Simulation summary

We ran ωB97M-V/SMD//B3LYP-D4 with 12 explicit outer waters on the reaction C3H8NO2S⁺(aq) ⇌ C3H7NO2S(aq) + H⁺(aq) (ligand, in any protonation state: L-cysteinate) (remark: the method's mean absolute error on like measurements is 1.1 log units) and found that its ionisation constant pKa at 25 °C is 1.6 and its standard Gibbs free energy change for the reaction at 25 °C is 9.4 kJ/mol. When the reaction Ru(EtCp)(dmpd)* + O* → Ru(cyclo[C(CHCH3)CHCHCHCH])(dmpd)* + OH* on Ru(0001) precovered with 5.0 O per nm² (1.59 nm² cell, dmpd: 2,4-dimethylpentadienyl) is calculated with harmonic transition-state theory on optB88-vdW//rev-vdW-DF2 (remark: the same calculation in rev-vdW-DF2 missed its lab check on clean surfaces' barriers; no saddle, and the path may rise further; may be too fast, as any rise to the separated fragments isn't counted), the common logarithm of the rate constant of the forward reaction in s⁻¹ per site, at 200 °C and unit coverages is -2.0, the common logarithm of the rate constant of the forward reaction in s⁻¹ per site, at 300 °C and unit coverages is 0.5 and the common logarithm of the rate constant of the forward reaction in s⁻¹ per site, at 400 °C and unit coverages is 2.2. When the band of the symmetric C-H stretch of CH2 bonded to C and Si (mixed with the C-H stretch of CH2 bonded to two C; one mode per cell) at the reacting site after the step Si-H* + Si(nPr)(OMe)3 → Si-Si(nPr)(OMe)2* + MeOH on (2×1)-reconstructed Si(100) surface with each dimer atom capped by a single H (1.2 nm² surface cell) is calculated with rev-vdW-DF2 (remark: the product may have lower forms), the mean internuclear distance r of the bonds taking part in the stretch is 1.107 Å. We ran transition-state theory on r2SCAN+rVV10 on the reaction HfCp(NMe2)3 → C11H22HfN3* + H* (by C-H scission; HfCp(NMe2)3 = (cyclopentadienyl)tris(dimethylamido)hafnium) at a full inhibitor layer of butylamine (bound by BuNH2 → C4H10N* + ½ H2; 6.1 per nm²), less one molecule per cell, on clean Cu(111) surface (10 Pa gas pressure, 1.48 nm² cell) (remark: not checked against measurements; a higher saddle may lie on the way; a surface atom is drawn up, over an unknown barrier; an unconfirmed saddle; with estimated vibrations) and found that its Arrhenius activation energy referenced to the adsorbed state at 250 °C is 2.43 eV, its log10 of the forward prefactor in s⁻¹ at 250 °C, with the adsorbed state as the initial state is 12.7, its log10(k/s⁻¹) from the adsorbed state at 250 °C is -10.7 and its base-10 logarithm of the reactive sticking coefficient, 250 °C is -25.4.